A nanosheet of La₂GeBr₂ (+0.8% biaxial strain in its plane) was studied in TPSS, where its energy relative to the unstrained cell equals -0.808 meV/atom and its mean in-plane stress, positive in tension equals 0.576 N/m.
NiS [Fm-3m] (+1% biaxial strain in the (001) plane, other dimensions held) was studied in CHGNet 0.3.0 (machine-learned potential), where its energy relative to the unstrained cell equals 4.799 meV/atom and its mean in-plane stress, positive in tension equals 4.354 GPa.
Within GFN1-xTB (tight binding), InAlPAs [R3m] (+1% biaxial strain in the (0001) plane) is found to have an energy relative to the unstrained cell of 1.684 meV/atom and a mean in-plane stress, positive in tension of 1.135 GPa.
TiGe2O6 [C2] (-3% biaxial strain in the (010) plane) was studied in rigid-ion Morse (force field), where its energy relative to the unstrained cell equals 3.290 meV/atom and its mean in-plane stress, positive in tension equals -1.074 GPa.
RuGe [Pm-3m] (+1.2% uniaxial strain along [001]) was studied in DFT (LDA), where its energy relative to the unstrained cell equals 2.167 meV/atom and its uniaxial stress, positive in tension equals 4.482 GPa.
Within PET-MAD-S 1.6 (machine-learned potential), LuPtSn [P-62m] (+2% biaxial strain in the (0001) plane) is found to have an energy relative to the unstrained cell of 6.926 meV/atom and a mean in-plane stress, positive in tension of 2.609 GPa.
Mg6CdZnO8 [P4/mmm] (+1% uniaxial strain along [001]) was studied in DFT-PBEsol, where its energy relative to the unstrained cell equals 0.591 meV/atom and its uniaxial stress, positive in tension equals 2.038 GPa.
BaSr₂MgGe₂O₈ [P-3m1] (-4.5% biaxial strain in the (0001) plane, other dimensions held) was studied in rigid-ion Morse (force field), where its energy relative to the unstrained cell equals 41.28 meV/atom and its mean in-plane stress, positive in tension equals -11.46 GPa.
ordered CdS₀.₅Se₀.₅ [Cm] (-0.5% biaxial strain in the (100) plane) was studied in MACE-MPA-0+D3(BJ) (machine-learned potential), where its energy relative to the unstrained cell equals 0.221 meV/atom and its mean in-plane stress, positive in tension equals -0.259 GPa.
Within PET-MAD-S 1.6 (machine-learned potential), In₃Ga₃P₅As [P3m1] (+1.5% shear strain between [1-100] and [0001]) is found to have an energy relative to the unstrained cell of 0.529 meV/atom and a shear stress of 0.468 GPa.
Within PET-OMAD-S (machine-learned potential), Ba₃HfZr₂O₉ [Cmmm] (+1.5% biaxial strain in the (001) plane) is found to have an energy relative to the unstrained cell of 6.828 meV/atom and a mean in-plane stress, positive in tension of 4.847 GPa.
Within optB88-vdW, ordered CdS₀.₂₅Se₀.₂₅Te₀.₅ [Pm] (+2.4% biaxial strain in the (001) plane, other dimensions held) is found to have an energy relative to the unstrained cell of 10.25 meV/atom and a mean in-plane stress, positive in tension of 2.028 GPa.
Within PET-MAD-S 1.6 (machine-learned potential), ordered SrZr₀.₂₅Ti₀.₇₅O₃ [Pmmm] (-0.5% biaxial strain in the (010) plane) is found to have an energy relative to the unstrained cell of 0.637 meV/atom and a mean in-plane stress, positive in tension of -1.714 GPa.
Within MACE-MPA-0 (machine-learned potential), Ni₃Cu₃Sn₂ [Amm2] (-1.5% biaxial strain in the (001) plane) is found to have an energy relative to the unstrained cell of 3.792 meV/atom and a mean in-plane stress, positive in tension of -3.003 GPa.
Within vdW-DF-C09, ordered Cd₀.₅Hg₀.₅S₀.₅Te₀.₅ [P3m1] (-0.5% biaxial strain in the (0001) plane) is found to have an energy relative to the unstrained cell of 0.331 meV/atom and a mean in-plane stress, positive in tension of -0.340 GPa.
ordered AlSe₀.₅S₀.₅ [P-6m2] (-3.6% biaxial strain in the (0001) plane, other dimensions held) was studied in DFT (LDA), where its energy relative to the unstrained cell equals 26.76 meV/atom and its mean in-plane stress, positive in tension equals -5.718 GPa.
Li₂CaSiO₄ [P3₁21] (+1.2% uniaxial strain along [0001]) was studied in PET-OMat-S (machine-learned potential), where its energy relative to the unstrained cell equals 0.841 meV/atom and its uniaxial stress, positive in tension equals 2.054 GPa.
GeSi₂N₄ [Pm] (+0.5% uniaxial strain along [010]) was studied in GFN1-xTB (tight binding), where its energy relative to the unstrained cell equals 0.276 meV/atom and its uniaxial stress, positive in tension equals 1.494 GPa.
Cd₆TeS₃Se₂ [Cm] (+0.5% biaxial strain in the (001) plane) was studied in DFT-PBE, where its energy relative to the unstrained cell equals 0.274 meV/atom and its mean in-plane stress, positive in tension equals 0.304 GPa.
Within GFN1-xTB (tight binding), Ga4Al2P3As3 [Cm] (+2% uniaxial strain along [010]) is found to have an energy relative to the unstrained cell of 2.472 meV/atom and a uniaxial stress, positive in tension of 1.740 GPa.
Within PBE+D3(BJ), TiBr₄ [C2/c] (+2.4% biaxial strain in the (001) plane, other dimensions held) is found to have an energy relative to the unstrained cell of 1.738 meV/atom and a mean in-plane stress, positive in tension of 0.482 GPa.
Within DFT-r2SCAN, Nb₃VC₂ [P3m1] (+3.6% shear strain between [0001] and [11-20]) is found to have an energy relative to the unstrained cell of 2.832 meV/atom and a shear stress of 1.837 GPa.
ordered Cd₀.₅Hg₀.₅S [P3m1] (-1.2% biaxial strain in the (10-10) plane) was studied in PET-OMAD-S (machine-learned potential), where its energy relative to the unstrained cell equals 1.608 meV/atom and its mean in-plane stress, positive in tension equals -0.855 GPa.
ordered Si₀.₅Sn₀.₂₅Ge₀.₂₅ [P31m] (-2% biaxial strain in the (0001) plane) was studied in DFT-r2SCAN, where its energy relative to the unstrained cell equals 11.37 meV/atom and its mean in-plane stress, positive in tension equals -3.921 GPa.